Simulation summary

* copper beryllium tin telluride (Cu2BeSnTe4) [I-4, tetragonal]: r2SCAN + SOC depth of the split-off band below the valence-band maximum 0.54 eV, valence-band spin splitting 0.00 meV, valence-band spin-splitting coefficient α 0.10 eV Å, spin splitting of the conduction band 16 meV, conduction-band spin-splitting coefficient α 0.63 eV Å
* CdIn2Se2S2 [C2, monoclinic]: r2SCAN + SOC depth of the split-off band below the valence-band maximum 0.23 eV, valence-band spin splitting 0.00 meV, valence-band spin-splitting coefficient α 0.11 eV Å, spin splitting of the conduction band 0.00 meV, conduction-band spin-splitting coefficient α 0.12 eV Å
* Na2PtH2F8 [C2/m, monoclinic]: r2SCAN + SOC depth of the split-off band below the valence-band maximum 0.69 eV, valence-band spin splitting 0.00 meV, valence-band spin-splitting coefficient α 0.00 eV Å, spin splitting of the conduction band 0.00 meV, conduction-band spin-splitting coefficient α 0.00 eV Å
* Li2TiSe3 [C2/m]: r2SCAN + SOC depth of the split-off band below the valence-band maximum 0.43 eV, valence-band spin splitting 0.00 meV, valence-band spin-splitting coefficient α 0.00 eV Å, spin splitting of the conduction band 0.00 meV, conduction-band spin-splitting coefficient α 0.00 eV Å
* Ca3NF3 [Pm-3m]: r2SCAN + SOC depth of the split-off band below the valence-band maximum 0.001 eV, valence-band spin splitting 0.00 meV, valence-band spin-splitting coefficient α 0.00 eV Å, spin splitting of the conduction band 0.00 meV, conduction-band spin-splitting coefficient α 0.00 eV Å
* argyrodite Li6O(PO4)Cl: r2SCAN + SOC depth of the split-off band below the valence-band maximum 0.043 eV, valence-band spin splitting 0.00 meV, spin splitting of the conduction band 0.00 meV
* copper mercury iodide (Cu2HgI4) [P-42m, tetragonal]: r2SCAN + SOC depth of the split-off band below the valence-band maximum 0.41 eV, valence-band spin splitting 0.00 meV, valence-band spin-splitting coefficient α 0.09 eV Å, spin splitting of the conduction band 0.00 meV, conduction-band spin-splitting coefficient α 0.17 eV Å
* NaAsF6 [Fm-3m, cubic]: r2SCAN + SOC depth of the split-off band below the valence-band maximum 0.034 eV, valence-band spin splitting 0.00 meV, valence-band spin-splitting coefficient α 0.00 eV Å, spin splitting of the conduction band 0.00 meV, conduction-band spin-splitting coefficient α 0.00 eV Å